Computed values

1. methylated a-SiO2 slab modeling SiOCH, bearing 2.8 Si-CH3 groups and 1.4 OH groups per nm², reaction Ru(PhEt)(Et-chd) → Ru(PhEt)* + Et-chd (Ru(PhEt)(Et-chd) = (1-ethyl-1,4-cyclohexadiene)(ethylbenzene)ruthenium), surface cell area 1.45 nm², p = 10 Pa: transition-state theory on optB88-vdW//r2SCAN+rVV10 (remark: r2SCAN+rVV10 missed its lab check on sticking probabilities; a lower path may exist; an upper limit; from a constrained structure, not a true saddle; one patch of a glass that a learned potential made; other bonds change too; the final products' energy is unknown; the product isn't quite the equation's; the slab may have a lower form; with estimated vibrations) log10 of net reaction events per site per second at 150 °C, disregarding competing reactions -11.6, log10 of net reaction events per site per second at 250 °C, disregarding competing reactions -9.9, log10 of net reaction events per site per second at 350 °C, disregarding competing reactions -8.7, log10 of net reaction events per site per second at 450 °C, disregarding competing reactions -7.8